DFT results

HSE06 predicts that a Ga vacancy near the interface of pseudomorphic Al0.5Ga0.5N on GaN(0001) (1.6 Å into the GaN from interface 2, the N face, (000-1), of GaN against Al0.5Ga0.5N, at a site bonded to 4 N) (remark: one site in one model; this method missed its lab check) has a Fermi-contact term A_iso for N-14, atom of highest spin density, q = 0 of 12.5 MHz.
PBEsol on r²SCAN geometries gives a Be-for-Ni substitution (Be_Ni) in Ni2Al3 in P-3m1, #164 (remark: not checked against measurements) a solution energy of Be relative to bulk Be and bulk Ni of 1.39 eV.
r²SCAN+rVV10 predicts that the reaction O-H* + Zr(NMe2)4 → O-Zr(NMe2)3* + HNMe2 (first ligand exchange) on hydroxylated monoclinic HfO2(-111) with 2.3 terminal OH, 2.3 bridging OH and 2.3 H2O per nm² (1.31 nm² cell) (remark: not checked against measurements; includes a rearrangement after desorption; other bonds change too) has an energy cost of desorbing the gaseous product from the surface of -0.12 eV.
HSE06 gives Zr on La's site next to interstitial H in hexagonal La2O3 in P-3m1 (charge +1, spin 1/2, about C1 symmetry, nucleus: Zr with 5 O at 2.05 to 2.22 Å and 1 H at 2.42 Å, part of the defect, 2.42 Å from the atom with the most spin) (remark: this charge is never the stable one) a Voronoi spin population of the atom of 0.287 electrons, a s-projected spin magnetization within the atom's PAW sphere of 0.047 electrons, a PAW-sphere p spin population of the atom of 0.010 electrons, an atomic d spin population ρd (PAW sphere) of 0.174 electrons and a f component of the site's PAW-sphere spin magnetisation of 0.001 electrons.
TASK predicts that C_Si near the SiO2/4H-SiC polar-face interfaces (model 3) (1.7 Å into the amorphous SiO2 from interface 1, the Si face, (0001), of 4H-SiC against SiO2, at a site bonded to 4 O) (remark: one site in one model; one charge is only metastable; the same calculation in HSE06 missed its lab check) has a thermodynamic charge-state transition energy (0/-1) measured from the valence band top of 4H-SiC of 3.53 eV.
HSE06 on r²SCAN geometries gives H_i at the 30° Te-core Shockley partial in cadmium(II) telluride in F-43m, #216 (Burgers vector 1/6⟨112⟩, line along ⟨110⟩, glide plane (111), lowest core structure found, one defect per 18.5 Å of line) (remark: the same calculation in r2SCAN missed its lab check in Si; includes the potential of a charged line, which depends on the cell) a defect–dislocation binding energy at EF = EV + 0.82 eV, positive for attraction of 1.23 eV and a defect–dislocation binding energy at EF = EV + 1.46 eV, positive for attraction of 0.99 eV.
harmonic transition-state theory on RPBE//rev-vdW-DF2 gives the elementary step HCHO* → CH2* + O* on EtCp-covered Ir(111) (1.9 EtCp nm⁻²) (1.61 nm² cell) a log₁₀ of the forward rate constant kf (s⁻¹) at 200 °C of 1.2, a log₁₀ of the forward rate constant kf (s⁻¹) at 300 °C of 3.3 and a log₁₀ of the forward rate constant kf (s⁻¹) at 400 °C of 4.8.
DD-PBE0 predicts that F on O's site in amorphous InGaZnO4 (at an O site originally bonded to Zn at 1.91 Å, In at 2.16 Å, In at 2.16 Å, In at 2.29 Å) (remark: a learned potential made the glass; not checked against measurements; one site in one model) has a Fermi level, counted upwards from the conduction band minimum, at which the ion takes two electrons and parts into a neutral O vacancy and a distant ion (charge +1) of 0.32 eV.
rev-vdW-DF2 gives the band of the in-plane vibration of H bonded to three Ru (the lower in wavenumber of 2 such; one mode per cell) at the reacting site after the step RuCp2 → C10H9Ru* + H* (RuCp2 dissociates at a C-H bond of a ring) on Ru(0001) with hcp-site O at one-quarter-monolayer coverage in a (2×2) arrangement (1.0 nm² cell) (remark: not checked against measurements; the product may have lower forms) an IR intensity per cell with the field normal to the surface of 0.1 km/mol.
rev-vdW-DF2 predicts that an ordered monolayer of the carboxylic acid C12H24O3 (R-COOH → RCOO* + H*, R = 11-hydroxyundecyl, H* on a surface anion) on TiO2(101) (anatase, clean surface) (2.58 molecules per nm², 1 per cell) (remark: not checked against measurements) has a reaction energy per molecule relative to the uncoated surface and gas-phase molecules (negative = favorable) of -2.19 eV and a monolayer formation energy per unit area from the uncoated surface and the gas (negative if favourable) of -5.7 eV/nm².
HSE06 gives the Y–Ca complex (Y_Al–Ca_Al) in α-aluminum(III) oxide (charge 0, spin 1/2, about C1 symmetry, nucleus: O with 2 Al at 1.84 to 1.91 Å, 1 Y at 2.10 Å and 1 Ca at 2.23 Å, 2.26 Å from the atom with the most spin) (remark: the sign means little, as η is near 1) an oxygen-17 quadrupole coupling constant (QCC) of 4.76 MHz and a quadrupolar asymmetry parameter ηQ of 0.93.
HSE06 predicts that a C-for-O substitution (C_O) in rutile tin(IV) oxide in P4_2/mnm, #136 (net spin 0 μB at charge +4 and 1 μB at charge +3, in a metastable form at charge +4 and +3) (remark: it has rearranged away from the named sites; one charge is never the lowest (negative U); the same atoms are lower as another defect) has a (+4/+3) transition level above the valence band of 1.90 eV and a (+4/+3) transition level below the conduction band of 0.96 eV.
PBEsol predicts that boron nitride in P6_3mc, #186 (wurtzite structure, in shear on (0001) along [2-1-10], other stresses relaxed) has a Cauchy shear stress at 21% shear strain of 60.7 GPa, a Cauchy shear stress at 24.5% shear strain of 67.0 GPa, a Cauchy shear stress at 28% shear strain of 71.6 GPa, a Cauchy shear stress at 29.8% shear strain of 72.7 GPa and a Cauchy shear stress at 30.6% shear strain of 72.4 GPa.
r2SCAN gives a Zn atom (bonded to 4 O; 2.58 Å from the defect) at interstitial H (charge +1; as a hydroxyl; nearest metals Zn at 2.4 Å, Zn at 2.4 Å, Zn at 2.5 Å, Zn at 2.6 Å and Zn at 2.7 Å) in amorphous oxide of In and Zn in the atomic ratio 1:5 (remark: not checked against measurements; a learned potential made the glass; includes a lasting rearrangement of the glass; without the cell's charged background, about 0.2 eV higher per unit of positive charge; with the core hole its sign may differ) an initial-state Zn 1s core-level binding energy shift relative to the Zn average in the defect-free film of -0.02 eV and an initial-state chemical shift of the Zn 1s XPS binding energy from the same atom's defect-free value of 0.01 eV.
PBEsol ΔSCF on r²SCAN+rVV10 geometries predicts that an F atom (in F5Mo; bonded to Mo, and to Cu of the surface; F-Mo 2.04 Å, F-surface Cu 2.09 Å; one of 2 alike) of the adsorbed product of the step MoF6 → MoF5* + F* on Cu(111) (clean surface) (coverage 1.14 per nm²) (remark: not checked against measurements; may be in another magnetic state; the product may have lower forms) has a F 1s BE shift (after adding the work function of the surface without adsorbates, reference: F attached to Mo in MoF6 vapor) of -4.96 eV.
one-shot HSE06 on r²SCAN+rVV10 orbitals and geometries gives a free-standing (101) film of 8 cation layers cut from monoclinic (P21/c) ZrO2 (with 3 H2O taken up on each face per 42 Å² cell) (remark: not checked against measurements; sensitive to the arrangement of H) an ionisation potential shift relative to the clean slab (measured from the bulk valence band maximum, averaged over the two faces) of -0.02 eV.
r²SCAN ΔSCF predicts that an In atom (with a share of the trapped electrons; neighbours O at 2.04, 2.29, 2.41 and 2.55 Å; nearest metal In at 2.98 Å; 2.51 Å from the defect) at interstitial H (charge -1; as a hydroxyl; nearest metals In at 2.5 Å, In at 2.6 Å, In at 2.7 Å, In at 2.7 Å and In at 3.0 Å) in amorphous In-Ga-Zn-O (In:Ga:Zn = 10:1:1) (remark: not checked against measurements; a learned potential made the glass; it may ionize in a larger cell; metals trap two of the electrons, and in HSE06 such forms are almost never as stable as charge +1; includes a lasting rearrangement of the glass; without the cell's charged background, about 0.2 eV higher per unit of positive charge) has an In 3d core-level binding energy shift relative to the In average in the defect-free film of -0.15 eV.
LAK on r²SCAN geometries gives a Zn atom (bonded to 4 O; 3.88 Å from the defect) at an O vacancy holding one H (charge -1; as H on metal; the missing O was bonded to 1 Ga and 3 Zn; nearest metals Ga at 1.6 Å, Zn at 1.8 Å, Zn at 2.1 Å, Zn at 2.7 Å and Ga at 3.2 Å) in amorphous Ga-Zn oxide (Ga:Zn = 1:5) (remark: such values missed their lab check; a learned potential made the glass; metals trap two of the electrons, and in HSE06 such forms are almost never as stable as charge +1) a ⁶⁷Zn quadrupolar coupling constant C_Q of 17.6 MHz.
r²SCAN+rVV10 predicts that the ligand transfer F* + TiBr4 → Br* + TiFBr3, which hands Br to a top Ga atom (originally bonded to 3 F and 2 O) on fluorinated β-Ga2O3(010), with 11.6 F per nm² (1.37 nm² cell) (remark: this method missed its lab check on barriers; a higher saddle may lie on the way; a more strongly bound state lies off this path; the surface is metastable, as it has a lower form) has an overall barrier including desorption (largest rise from any state to a later one) of 0.80 eV.
HSE06-D3(BJ)//r²SCAN+rVV10 gives the etch step *ZnF + *O + HF(g) + H2O(g) → *ZnF-F + *O-H + H2O(g), where F is shared with Zn and Zn (HF splitting its H-F bond over ZnF and O, with H2O as the proton's relay) on fluorinated ZnO(0001) (wurtzite) with a bridging-F coverage of 5.6 nm⁻² (at a site with one O that starts bonded to Zn at 1.94, Zn at 2.01, Zn at 2.04 and Zn at 2.05 Å, 1.08 nm² cell) (remark: not checked against measurements; a barrierless path may exist; a higher saddle may lie on the way; the barrier may be largely the molecule's release from another site; the polar slab has an unscreened field; the saddle covers only a later part of the step) a ΔE‡ relative to the adsorbed reactants of 1.08 eV, a transition-state energy relative to the separated reactants of -0.97 eV and an overall energy barrier (largest increase from any state to a subsequent one, including desorption) of 1.24 eV.
r²SCAN ΔSCF on r²SCAN+rVV10 geometries predicts that an O atom (in CH2O; bonded to C, and to 3 Co of the surface) of the adsorbed product of the step OMe* → H2C=O* + H* (earlier: OMe is adsorbed alone) on Co(0001) (clean surface) (coverage 1.19 per nm²) (remark: not checked against measurements; the product may have lower forms) has a core-level O 1s binding-energy shift (relative to O bonded to H and C in gaseous MeOH, after adding the adsorbate-free surface's work function) of -2.85 eV, an initial-state part of the O 1s shift (relative to O bonded to H and C in gaseous MeOH, after adding the adsorbate-free surface's work function) of 2.24 eV and a final-state (screening) part of the O 1s shift (relative to O bonded to H and C in gaseous MeOH, after adding the adsorbate-free surface's work function) of -5.09 eV.
r²SCAN+rVV10 predicts that layered hexagonal (held flat) GaN with Li on 4.17% of the cation sites and Ta on 4.17% of the cation sites (stress-free, one quasi-random Ga44Li2Ta2N48 cell) (remark: not checked against measurements) has an energy relative to the wurtzite phase of 384.6 meV per formula unit.
transition-state theory on RPBE//r²SCAN+rVV10 predicts that the reaction N-H* + TiF4 → N-TiF3* + HF (first ligand exchange) on TiN(111) with a full monolayer of NH in the next-layer N positions (0.93 nm² cell) (remark: r2SCAN+rVV10 missed its lab check on barriers; a higher saddle may lie on the way; the saddle covers only a later part of the step) has a log rate (base 10, s⁻¹ per free site) with the gas at 1 Torr as the initial state, at 300 °C of -4.6 and a log rate (base 10, s⁻¹ per free site) with the gas at 1 Torr as the initial state, at 400 °C of -3.7.
HSE06 predicts that the Y–B complex (Y_Al–B_Al) in 2H-aluminium nitride (in its lowest form at each charge) (remark: not checked against measurements) has an algebraically smallest eigenvalue of Pij, the elastic dipole tensor, in the 0 charge state (positive if the crystal expands) of -0.9 eV, an intermediate eigenvalue of the elastic dipole tensor in charge state 0 (positive for lattice expansion) of 4.7 eV and a largest principal value of the elastic dipole tensor in charge state 0 (positive for lattice expansion) of 20.0 eV.